Simulation summary

Calculations on Ga0.9La0.1O1.5/4H-SiC with r2SCAN with hybrid band edges (remark: a learned potential made the glass; this method failed a lab check: barrier for electrons) yield a conduction band offset (Ga0.9La0.1O1.5 relative to 4H-SiC) of -0.813 eV.